Relaxed structures from a DFT study of these cases:
- a 2-atom Ta cluster on monolayer 1T-SnS2
- a single Ta adatom on monolayer 1T-SnS2
- a 3-atom Ta cluster on monolayer 1T-SnS2

They can include metastable forms and reference structures, such as a clean host or a free molecule. Learned potentials proposed many of the starting structures, and made any amorphous part.

A slab (S32Sn16Ta, net moment 1 μB), relaxed in r2SCAN+rVV10:
49
Lattice="14.6212 0 0 7.3106 12.6623 0 0 0 21.4" pbc="T T F"
S 10.857 8.53 1.413
S 3.682 2.418 1.727
S 9.158 11.774 1.72
S 7.308 2.18 1.934
S 14.638 2.205 1.891
S 9.026 5.256 1.853
S 13.001 5.279 1.907
S 5.489 5.418 1.946
S 7.254 8.517 1.907
S 20.061 11.684 1.909
S 10.978 2.198 1.978
S 16.42 5.468 2.014
S 18.212 8.566 2.039
S 12.798 11.668 1.953
S 16.433 11.659 2.012
S 14.447 8.564 2.275
Sn 11.004 6.527 2.768
Sn 3.672 0.321 2.972
Sn 9.226 9.563 3.108
Sn 14.637 0.058 3.302
Sn 16.459 3.291 3.345
Sn 7.304 0.073 3.445
Sn 10.969 0.07 3.436
Sn 9.114 3.224 3.395
Sn 12.848 3.22 3.411
Sn 5.515 3.305 3.375
Sn 7.315 6.433 3.406
Sn 20.113 9.607 3.437
Sn 18.284 6.455 3.469
Sn 14.632 6.413 3.614
Sn 16.41 9.599 3.584
Sn 12.618 9.664 3.763
S 1.962 1.052 4.688
S 5.377 1.131 4.753
S 12.86 1.113 4.846
S 3.67 4.275 4.849
S 7.365 10.687 4.777
S 9.127 1.16 4.886
S 14.695 4.192 4.921
S 7.322 4.318 4.872
S 5.516 7.48 4.903
S 18.322 10.659 4.942
S 16.51 7.456 5.022
S 14.685 10.763 5.045
S 10.983 4.017 5.106
S 8.993 7.574 5.065
S 13.092 7.219 5.536
Ta 10.941 6.321 5.711
S 10.622 6.273 7.849

A slab (S32Sn16Ta, net moment 1 μB), relaxed in r2SCAN+rVV10:
49
Lattice="14.6212 0 0 7.3106 12.6623 0 0 0 21.4" pbc="T T F"
S 16.383 11.643 1.452
S 7.493 8.341 1.83
S 3.641 2.119 1.944
S 7.351 2.253 1.947
S 18.344 8.442 1.855
S 12.69 11.508 1.943
S 20.14 11.551 1.86
S 14.619 2.116 1.963
S 5.495 5.287 1.978
S 16.441 5.277 1.96
S 9.136 11.597 1.981
S 10.93 2.101 2.054
S 9.196 5.215 2.055
S 12.818 5.264 2.056
S 11.048 8.427 2.054
S 14.609 8.48 2.052
Sn 7.279 0.019 3.041
Sn 5.697 9.372 3.115
Sn 16.542 9.561 3.185
Sn 18.263 12.549 3.185
Sn 3.651 0.021 3.444
Sn 14.633 0.023 3.442
Sn 1.829 3.165 3.421
Sn 5.462 3.16 3.442
Sn 7.348 6.282 3.446
Sn 18.262 6.308 3.436
Sn 9.2 9.491 3.447
Sn 12.818 3.133 3.516
Sn 11.001 6.312 3.524
Sn 14.662 6.327 3.515
Sn 9.146 3.148 3.601
Sn 12.813 9.502 3.6
S 5.516 1.037 4.796
S 5.48 7.498 4.804
S 7.211 10.495 4.805
S 12.821 1.005 4.859
S 1.835 1.051 4.903
S 3.661 4.216 4.904
S 14.657 4.199 4.941
S 9.117 7.398 4.925
S 16.509 7.38 4.858
S 11.001 4.216 5.002
S 7.258 4.258 4.959
S 12.814 7.356 5
S 10.906 10.575 4.96
Ta 16.512 11.568 5.155
S 9.034 1.258 5.351
S 14.392 10.537 5.354
S 17.902 10.762 6.602

A slab (S32Sn16Ta, net moment 1 μB), relaxed in r2SCAN+rVV10:
49
Lattice="14.6212 0 0 7.3106 12.6623 0 0 0 21.4" pbc="T T F"
S 7.243 2.183 1.839
S 11.033 2.183 1.839
S 16.45 11.395 1.813
S 5.501 5.293 1.941
S 12.775 5.293 1.941
S 16.449 5.276 1.905
S 14.54 8.405 1.913
S 18.358 8.404 1.913
S 3.649 2.121 1.951
S 14.627 2.121 1.951
S 9.138 5.328 1.971
S 7.329 8.476 1.983
S 10.948 8.476 1.983
S 9.138 11.633 2.02
S 12.837 11.621 2.044
S 20.061 11.62 2.045
Sn 16.449 9.367 3.219
Sn 7.325 0.191 3.294
Sn 10.95 0.19 3.292
Sn 5.465 3.198 3.424
Sn 9.138 3.245 3.404
Sn 12.811 3.198 3.425
Sn 16.448 3.18 3.399
Sn 3.664 6.306 3.384
Sn 14.612 6.306 3.384
Sn 5.515 9.498 3.442
Sn 12.762 9.498 3.443
Sn 3.654 0.052 3.487
Sn 14.621 0.052 3.488
Sn 7.304 6.353 3.453
Sn 10.973 6.353 3.453
Sn 9.139 9.529 3.483
S 16.449 7.387 4.803
S 1.827 1.095 4.928
S 5.437 1.14 4.901
S 12.838 1.141 4.902
S 3.638 4.253 4.876
S 7.246 4.272 4.918
S 11.03 4.272 4.919
S 14.639 4.253 4.876
S 5.472 7.403 4.893
S 9.138 7.406 4.919
S 12.804 7.403 4.893
S 7.295 10.578 4.939
S 10.981 10.578 4.939
S 14.666 10.286 5.125
S 18.23 10.286 5.125
Ta 16.448 11.846 5.172
S 9.139 0.473 6.886

A slab (S32Sn16Ta, net moment 0.5 μB), relaxed in PBEsol:
49
Lattice="14.5828 0 0 7.2914 12.629 0 0 0 21.3437" pbc="T T F"
S 7.244 2.155 1.846
S 10.985 2.155 1.846
S 3.651 2.118 1.929
S 14.577 2.118 1.929
S 5.487 5.274 1.915
S 12.741 5.274 1.915
S 16.405 5.27 1.895
S 9.114 5.369 1.884
S 14.512 8.381 1.899
S 18.298 8.381 1.899
S 7.308 8.47 1.942
S 10.92 8.47 1.942
S 16.405 11.385 1.855
S 9.114 11.615 1.988
S 12.823 11.619 2.041
S 19.988 11.619 2.04
Sn 16.406 9.333 3.233
Sn 9.114 3.293 3.293
Sn 7.305 0.182 3.353
Sn 10.923 0.182 3.352
Sn 5.444 3.191 3.416
Sn 12.784 3.191 3.415
Sn 16.406 3.174 3.396
Sn 3.654 6.291 3.381
Sn 14.574 6.291 3.381
Sn 7.282 6.351 3.411
Sn 10.946 6.351 3.411
Sn 5.501 9.476 3.428
Sn 12.727 9.476 3.428
Sn 3.644 0.056 3.472
Sn 14.584 0.056 3.472
Sn 9.114 9.515 3.453
S 16.406 7.362 4.818
S 1.823 1.086 4.923
S 5.405 1.154 4.916
S 12.823 1.153 4.915
S 3.641 4.247 4.883
S 7.269 4.246 4.875
S 10.96 4.246 4.875
S 14.587 4.247 4.883
S 5.471 7.365 4.887
S 9.114 7.384 4.886
S 12.757 7.365 4.887
S 7.29 10.554 4.929
S 10.938 10.554 4.929
S 14.628 10.219 5.151
S 18.183 10.219 5.151
Ta 16.406 11.76 5.196
S 9.115 0.358 6.958

A slab (S32Sn16Ta, net moment 0.5 μB), relaxed in rev-vdW-DF2:
49
Lattice="14.7316 0 0 7.3658 12.7579 0 0 0 21.5616" pbc="T T F"
S 16.573 11.486 1.82
S 7.301 2.193 1.857
S 11.113 2.193 1.857
S 16.573 5.324 1.919
S 9.207 5.404 1.945
S 14.656 8.463 1.921
S 18.49 8.463 1.92
S 3.683 2.135 1.957
S 14.731 2.135 1.957
S 5.542 5.326 1.952
S 12.873 5.326 1.953
S 7.39 8.543 1.982
S 11.025 8.543 1.982
S 9.207 11.724 2.026
S 12.933 11.721 2.048
S 20.213 11.721 2.048
Sn 16.573 9.436 3.242
Sn 7.377 0.179 3.329
Sn 11.036 0.178 3.328
Sn 16.573 3.204 3.432
Sn 9.207 3.302 3.376
Sn 3.69 6.354 3.418
Sn 14.724 6.354 3.418
Sn 3.679 0.054 3.515
Sn 14.735 0.054 3.515
Sn 5.498 3.22 3.454
Sn 12.916 3.22 3.454
Sn 7.359 6.406 3.468
Sn 11.056 6.406 3.468
Sn 5.562 9.57 3.464
Sn 9.208 9.604 3.505
Sn 12.853 9.57 3.465
S 3.674 4.288 4.932
S 14.74 4.288 4.933
S 5.521 7.447 4.941
S 12.893 7.447 4.942
S 16.573 7.451 4.855
S 1.841 1.094 4.979
S 5.473 1.153 4.951
S 12.94 1.153 4.95
S 7.316 4.289 4.951
S 11.099 4.289 4.951
S 9.207 7.458 4.956
S 7.359 10.661 4.986
S 11.055 10.661 4.986
S 14.785 10.362 5.195
S 18.36 10.362 5.194
Ta 16.573 11.913 5.21
S 9.207 0.462 6.926

A slab (S32Sn16Ta2), relaxed in r2SCAN+rVV10:
50
Lattice="14.6212 0 0 7.3106 12.6623 0 0 0 21.4" pbc="T T F"
S 16.325 5.415 1.373
S 14.682 1.994 1.471
S 12.569 5.407 1.585
S 14.603 8.652 1.719
S 3.835 2.192 1.907
S 10.945 8.523 1.902
S 9.229 11.663 1.889
S 12.857 11.754 1.899
S 10.877 2.1 1.968
S 7.363 8.447 2.05
S 18.482 8.536 1.988
S 20.078 11.672 1.967
S 7.366 2.203 2.115
S 9.124 5.315 2.147
S 16.471 11.538 2.147
S 5.454 5.34 2.265
Sn 12.932 3.221 2.74
Sn 16.421 3.357 2.684
Sn 14.511 6.452 2.7
Sn 12.838 9.623 3.307
Sn 7.356 12.641 3.266
Sn 3.728 0.065 3.36
Sn 10.97 6.491 3.441
Sn 9.173 9.554 3.424
Sn 7.357 0.036 3.503
Sn 5.519 9.543 3.509
Sn 18.263 12.647 3.492
Sn 5.552 3.248 3.633
Sn 9.165 3.225 3.589
Sn 18.202 6.577 3.644
Sn 7.312 6.436 3.657
Sn 16.512 9.404 3.773
S 12.921 7.511 4.657
S 11.001 10.64 4.822
S 1.788 0.998 4.886
S 5.489 1.091 4.937
S 14.811 5.157 4.905
S 7.376 10.621 4.867
S 9.223 1.131 5.003
S 12.945 1.083 5.005
S 9.232 7.479 4.994
S 14.442 10.708 4.984
S 7.417 4.286 5.104
S 11.112 4.407 5.111
S 5.591 7.551 5.11
S 18.474 10.743 5.066
Ta 13.23 3.331 5.493
Ta 16.217 3.259 5.485
S 3.748 4.008 5.465
S 14.722 3.209 7.334

A slab (S32Sn16Ta2), relaxed in r2SCAN+rVV10:
50
Lattice="14.6212 0 0 7.3106 12.6623 0 0 0 21.4" pbc="T T F"
S 8.983 5.092 1.072
S 13.03 5.36 1.735
S 9.327 11.439 1.739
S 3.659 1.973 1.763
S 11.125 2.045 1.755
S 14.629 1.983 1.764
S 7.3 1.871 1.909
S 5.415 5.19 1.862
S 16.578 5.293 1.914
S 7.37 8.48 1.961
S 11.102 8.467 1.954
S 13.018 11.511 2.024
S 14.848 8.497 2.076
S 20.111 11.499 2.108
S 18.412 8.406 2.202
S 16.727 11.68 2.467
Sn 9.226 3.274 2.705
Sn 7.56 6.129 2.754
Sn 12.853 3.284 3
Sn 7.523 12.451 3.05
Sn 5.442 3.018 3.216
Sn 1.858 3.099 3.228
Sn 11.068 12.547 3.295
Sn 11.054 6.261 3.36
Sn 14.748 6.312 3.397
Sn 9.273 9.429 3.392
Sn 12.925 9.422 3.506
Sn 3.748 6.225 3.551
Sn 5.586 9.437 3.651
Sn 16.585 9.46 3.74
Sn 14.692 12.606 3.681
Sn 11.2 0.059 4.079
S 1.756 0.948 4.652
S 14.647 4.041 4.676
S 5.351 1.005 4.849
S 3.626 4.003 4.791
S 12.95 7.298 4.893
S 7.471 10.608 4.863
S 11.027 10.553 4.86
S 16.511 7.213 5.014
S 6.823 3.845 5.126
S 14.649 10.456 5.11
S 11.495 3.551 5.166
S 5.616 7.166 5.161
S 9.286 7.731 5.282
S 18.444 10.264 5.265
S 8.898 1.113 5.419
Ta 9.205 3.45 5.543
Ta 7.748 6.037 5.566
S 8.905 4.964 7.336

A slab (S32Sn16Ta2), relaxed in r2SCAN+rVV10:
50
Lattice="14.6212 0 0 7.3106 12.6623 0 0 0 21.4" pbc="T T F"
S 8.951 11.505 0.715
S 7.246 8.126 1.563
S 19.8 11.711 1.567
S 14.641 2.333 1.853
S 11.171 8.352 1.851
S 5.433 5.164 2.023
S 12.781 5.271 1.977
S 16.485 5.299 1.997
S 14.661 8.461 1.998
S 16.329 11.62 2.023
S 7.243 2.071 2.133
S 10.941 2.136 2.097
S 9.147 5.244 2.097
S 18.354 8.485 2.053
S 3.549 2.016 2.188
S 12.668 11.561 2.185
Sn 9.034 9.633 2.28
Sn 7.374 12.506 2.288
Sn 12.806 3.185 3.445
Sn 7.229 6.346 3.387
Sn 10.986 6.339 3.446
Sn 14.65 6.348 3.411
Sn 18.248 12.586 3.389
Sn 16.448 3.251 3.512
Sn 3.688 6.383 3.484
Sn 12.87 9.455 3.515
Sn 16.512 9.499 3.484
Sn 5.656 9.596 3.499
Sn 5.431 3.129 3.602
Sn 9.103 3.146 3.609
Sn 14.567 12.635 3.602
Sn 10.764 12.537 3.685
S 12.903 0.88 4.918
S 14.586 4.253 4.919
S 12.805 7.34 4.92
S 16.433 7.376 4.94
S 9.041 7.581 4.912
S 9.164 1.021 4.992
S 11.005 4.247 4.981
S 3.623 4.295 4.991
S 7.292 4.261 4.991
S 5.506 7.324 4.95
S 14.674 10.487 4.992
S 18.236 10.603 4.951
S 5.371 0.988 5.057
Ta 9.224 9.955 5.05
Ta 7.734 12.508 5.062
S 1.82 1.536 5.621
S 11.387 10.3 5.628
S 7.747 10.799 6.649

A slab (S32Sn16Ta2), relaxed in PBEsol:
50
Lattice="14.5828 0 0 7.2914 12.629 0 0 0 21.3437" pbc="T T F"
S 8.978 11.508 0.749
S 7.206 8.116 1.572
S 19.749 11.658 1.58
S 14.589 2.339 1.823
S 11.146 8.316 1.818
S 5.421 5.142 2.009
S 12.74 5.255 1.955
S 16.445 5.292 1.955
S 14.631 8.438 1.957
S 18.325 8.474 2.036
S 16.284 11.596 2.01
S 7.224 2.066 2.13
S 10.911 2.125 2.097
S 9.117 5.233 2.096
S 3.54 1.993 2.162
S 12.625 11.539 2.157
Sn 9.019 9.604 2.29
Sn 7.357 12.484 2.305
Sn 12.772 3.184 3.441
Sn 7.201 6.323 3.395
Sn 10.962 6.323 3.44
Sn 14.612 6.332 3.385
Sn 18.19 12.548 3.4
Sn 16.404 3.249 3.467
Sn 3.681 6.37 3.463
Sn 12.843 9.427 3.471
Sn 16.475 9.473 3.464
Sn 5.663 9.583 3.501
Sn 5.405 3.108 3.601
Sn 9.074 3.136 3.62
Sn 14.514 12.597 3.601
Sn 10.693 12.475 3.658
S 12.885 0.868 4.924
S 14.557 4.245 4.908
S 12.779 7.328 4.908
S 16.386 7.353 4.924
S 9.017 7.585 4.914
S 5.322 0.964 5.049
S 9.13 1.009 5.006
S 7.259 4.247 5.004
S 10.983 4.242 4.99
S 3.6 4.29 4.976
S 5.484 7.311 4.956
Ta 9.213 9.93 5.045
S 14.637 10.444 4.978
S 18.19 10.565 4.958
Ta 7.715 12.486 5.064
S 1.827 1.547 5.585
S 11.378 10.274 5.593
S 7.745 10.778 6.644

A slab (S32Sn16Ta2), relaxed in rev-vdW-DF2:
50
Lattice="14.7316 0 0 7.3658 12.7579 0 0 0 21.5616" pbc="T T F"
S 9.046 11.6 0.983
S 7.23 8.291 1.731
S 20.001 11.685 1.728
S 14.736 2.288 1.864
S 11.193 8.428 1.866
S 7.378 2.134 2.023
S 3.667 2.253 1.957
S 5.485 5.283 2.036
S 12.895 5.318 1.992
S 16.598 5.394 1.999
S 14.811 8.488 2
S 12.991 11.618 1.959
S 16.523 11.678 2.036
S 11.059 2.145 2.074
S 9.228 5.316 2.075
S 18.523 8.569 2.177
Sn 9.097 9.683 2.549
Sn 7.409 12.604 2.547
Sn 10.986 12.723 3.32
Sn 16.599 3.283 3.408
Sn 12.983 9.544 3.411
Sn 7.351 0.009 3.526
Sn 5.525 3.173 3.525
Sn 12.895 3.215 3.47
Sn 7.283 6.388 3.469
Sn 11.074 6.37 3.471
Sn 14.753 6.391 3.479
Sn 18.379 12.683 3.468
Sn 9.188 3.179 3.567
Sn 18.437 6.421 3.573
Sn 16.619 9.567 3.573
Sn 5.692 9.668 3.718
S 14.734 4.226 4.947
S 12.869 7.455 4.948
S 9.214 1.047 5.004
S 5.526 1.065 4.954
S 3.64 4.239 4.998
S 7.355 4.268 5.004
S 11.087 4.274 5.014
S 16.526 7.415 5.04
S 14.699 10.601 4.999
S 12.869 0.928 5.068
S 5.518 7.352 5.094
S 9.083 7.49 5.07
S 18.331 10.672 5.093
Ta 9.016 9.838 5.349
Ta 7.502 12.45 5.348
S 1.78 1.206 5.391
S 11.148 10.509 5.393
S 7.686 10.813 7.032

A slab (S32Sn16Ta3, net moment 1 μB), relaxed in r2SCAN+rVV10:
51
Lattice="14.6212 0 0 7.3106 12.6623 0 0 0 21.4" pbc="T T F"
S 16.102 11.461 1.088
S 12.47 11.359 1.33
S 8.797 11.512 1.27
S 10.923 2.341 1.383
S 19.793 11.393 1.425
S 3.656 2.201 1.669
S 14.606 2.199 1.677
S 7.159 2.013 1.757
S 9.064 5.233 1.951
S 5.427 5.273 2.03
S 12.827 5.268 1.983
S 10.928 8.261 2.049
Sn 10.575 0.04 2.097
S 14.726 8.392 2.087
S 7.198 8.339 2.238
S 16.367 5.04 2.295
S 18.271 8.297 2.304
Sn 10.66 12.527 2.505
Sn 21.624 12.601 2.528
Sn 14.488 12.352 2.75
Sn 9.094 2.998 3.184
Sn 12.757 3.058 3.166
Sn 5.433 3.117 3.275
Sn 12.769 9.365 3.278
Sn 10.929 6.147 3.512
Sn 14.62 6.327 3.523
Sn 1.949 2.815 3.645
Sn 7.289 6.17 3.578
Sn 9.117 9.326 3.611
Sn 3.637 6.199 3.7
Sn 16.479 9.445 3.76
Sn 5.448 9.349 3.851
S 9.44 0.642 4.174
S 12.744 0.841 4.354
S 10.935 3.896 4.72
S 7.351 3.879 4.806
S 8.053 12.059 4.882
S 3.773 4.091 5.008
S 12.773 7.144 4.966
S 5.15 1.171 5.061
S 9.153 7.062 5.051
S 16.367 7.175 5.149
Ta 13.039 11.521 5.136
S 14.366 3.776 5.16
S 5.534 7.078 5.178
Ta 2.938 0.264 5.392
Ta 14.553 1.522 5.996
S 10.958 10.784 5.989
S 14.571 11.013 6.557
S 2.074 1.6 7.08
S 13.318 1.268 7.729

A slab (S32Sn16Ta3, net moment 1 μB), relaxed in PBEsol:
51
Lattice="14.5828 0 0 7.2914 12.629 0 0 0 21.3437" pbc="T T F"
S 16.059 11.389 1.13
S 8.785 11.411 1.296
S 10.903 2.341 1.36
S 12.444 11.331 1.383
S 19.742 11.335 1.404
S 7.156 1.999 1.746
S 3.624 2.218 1.65
S 14.611 2.195 1.673
S 9.041 5.228 1.937
S 5.412 5.276 2.014
S 12.79 5.263 1.954
Sn 10.563 0.042 2.09
S 10.892 8.269 2.067
S 14.688 8.376 2.057
S 7.183 8.319 2.215
S 16.327 5.002 2.286
S 18.215 8.282 2.272
Sn 10.621 12.518 2.51
Sn 21.568 12.56 2.505
Sn 14.48 12.336 2.803
Sn 12.735 3.049 3.145
Sn 9.076 3 3.176
Sn 5.42 3.119 3.256
Sn 12.754 9.326 3.31
Sn 10.899 6.134 3.502
Sn 14.592 6.311 3.498
Sn 7.269 6.162 3.577
Sn 9.082 9.322 3.626
Sn 1.956 2.798 3.676
Sn 3.624 6.194 3.696
Sn 16.422 9.452 3.726
Sn 5.428 9.342 3.811
S 9.447 0.634 4.178
S 12.71 0.822 4.34
S 10.918 3.885 4.716
S 7.335 3.875 4.805
S 8.033 12.007 4.843
S 5.105 1.179 5.024
S 3.77 4.088 5.018
S 12.751 7.108 4.963
S 9.132 7.046 5.056
S 16.32 7.167 5.135
Ta 12.963 11.506 5.097
S 14.328 3.747 5.154
S 5.517 7.077 5.174
Ta 2.906 0.278 5.364
S 10.867 10.715 5.836
Ta 14.524 1.497 5.96
S 14.452 11.017 6.573
S 2.059 1.595 7.068
S 13.289 1.233 7.699

A slab (S32Sn16Ta3, net moment 1 μB), relaxed in rev-vdW-DF2:
51
Lattice="14.7316 0 0 7.3658 12.7579 0 0 0 21.5616" pbc="T T F"
S 16.212 11.522 1.107
S 12.566 11.443 1.346
S 8.875 11.568 1.276
S 11.002 2.369 1.372
S 19.933 11.454 1.418
S 3.675 2.227 1.672
S 14.726 2.233 1.66
S 7.221 2.031 1.759
S 9.131 5.278 1.974
S 12.919 5.314 1.992
Sn 10.651 0.045 2.079
S 5.467 5.335 2.051
S 11.01 8.319 2.065
S 14.84 8.461 2.095
S 16.494 5.077 2.318
S 7.25 8.404 2.268
S 18.408 8.372 2.342
Sn 10.743 12.63 2.527
Sn 21.784 12.707 2.482
Sn 14.599 12.457 2.786
Sn 9.162 3.022 3.214
Sn 12.856 3.076 3.177
Sn 5.473 3.157 3.287
Sn 12.864 9.436 3.304
Sn 14.733 6.386 3.544
Sn 7.346 6.223 3.629
Sn 11.013 6.191 3.553
Sn 1.968 2.841 3.694
Sn 9.194 9.405 3.651
Sn 3.665 6.257 3.756
Sn 16.587 9.533 3.806
Sn 5.494 9.437 3.902
S 9.543 0.631 4.201
S 12.861 0.819 4.367
S 11.025 3.91 4.767
S 7.404 3.899 4.859
S 8.136 12.153 4.878
S 12.876 7.19 5.018
S 5.166 1.168 5.098
S 3.812 4.123 5.069
S 9.23 7.114 5.117
S 14.45 3.78 5.229
S 5.58 7.139 5.249
S 16.482 7.226 5.21
Ta 13.112 11.615 5.158
Ta 2.944 0.259 5.432
Ta 14.661 1.518 6.013
S 11.028 10.854 6.004
S 14.655 11.127 6.592
S 2.083 1.608 7.113
S 13.414 1.236 7.751
